Computed values

According to r2SCAN+rVV10, BuPO3H2 adsorbed on hydroxylated monoclinic HfO2(-111), with 2.3 terminal OH and 2.3 bridging OH per nm² (molecular adsorption, coverage 0.76 nm⁻²) (remark: at best metastable, as a reacted form is lower in r2SCAN+rVV10) has a shortest O-Hf bond length between adsorbate and surface of 2.11 Å, a shortest hydrogen-to-acceptor distance, O-H···O, with the H from the adsorbate of 1.42 Å, a largest adsorption-induced change in O-H bond length of 0.093 Å, a largest adsorption-induced change in P-O bond length of -0.058 Å and a largest adsorption-induced change in C-C bond length of 0.012 Å.